{"compound": "Sr2Mg(CO3)3", "space_group": "P31c", "method": "HSE06", "calculated VBM–CBM gap [eV]": 6.42}